DFT results

Formula & Space group & System & Theory & Remark & Result \\
\hline
LuIr7 & Fm-3m & (111) surface, slab: large & RPBE & - & RPBE adsorption energy of H₂O -0.67 eV; RPBE adsorption energy of NH₃ -0.86 eV; ΔE_H₂O* − ΔE_NH₃* calculated with RPBE 0.18 eV \\
InP3 & R-3m & (0001) surface & RPBE & - & RPBE adsorption energy of H₂O -0.36 eV; RPBE adsorption energy of NH₃ -0.63 eV; ΔE_H₂O* − ΔE_NH₃* calculated with RPBE 0.27 eV \\
Sn₂Co₂₁B₆ & Fm-3m & (1 1 1) surface, slab: large & RPBE & - & RPBE adsorption energy of H₂O -0.36 eV \\
GaHg₂CuSe₄ & I-42m & (1 0 1) surface & RPBE & relaxed again to a volume 10% larger than its try's & RPBE adsorption energy of H₂O -0.22 eV \\